According to PBEsol, Pd2PtNi12 [C2/m] has a magnetization M of 0.58 μ_B/atom.

At the PBE level, Zn_Ga (site 3 of 5) in ordered GaP0.2As0.8 [R3m] (on 1 of 15 sublattice sites) shows a cell parameter a of 4.019 Å, a unit-cell edge length c of 49.40 Å, a mean dopant-site bond length (CN = 4) of 2.436 Å and a change in average atomic volume of -0.291 %.

At the PBE+D3 level, the Mg2SnSiN4 (100) surface [I-4] (thickness t = 9.5 Å) shows a VBM depth below vacuum of 5.12 eV.

According to PBEsol, the ordered Ta0.5Nb0.5Tc (110) surface [Fm-3m] (thickness t = 6.8 Å) (remark: doubtful: it includes the strain energy of another functional's geometry) has a γ_surf of 3.27 J/m².

According to PBE, the (010) surface of Ge2STe [Cm] (8.1 Å film) has a VBM depth below vacuum of 4.94 eV.

At the PBE+D3(BJ) level, a nanosheet of ZrSeTe [P3m1] (3L) (remark: doubtful) shows an E_vac − EF of 4.88 eV.

At the PBE level, V_Mn (q = 0) in Rb2MnS2 [Ibam] (supercell size: 30 atoms) (remark: not the ground state) shows a computed widest DOS gap near the Fermi level EF of 0.825 eV and a computed energy gap between occupied and unoccupied states of 0.000 eV.

At the PBE level, V_Hf (q = 0) in HfZrTiN3 [Imm2] (relative to the pure elements, supercell of 30 atoms) shows an E_form of 2.36 eV.

According to HSE06@PBE, a sheet of Zr8N8Cl6IBr (remark: doubtful) has an electron affinity χ of 4.08 eV.

According to MACE-MPA-0 (machine-learned potential), the tetragonal diplatinum silicide (100) surface (thickness t = 3.9 Å) (remark: doubtful) has a γ_surf of 1.34 J/m².

At the SevenNet-0 (machine-learned potential) level, Ba_Sr in SrCuO2 [Cmcm] (on 1 of 8 sublattice sites) shows a substitution energy E_sub of 0.40 eV.

At the r2SCAN level, I substituting for Se (next to 2 Sn and 1 Ti) in a sheet of ZrTiSnSe6 (16.7% I) shows a DOS near EF (about ±0.4 eV) of 0.248 states/eV per atom.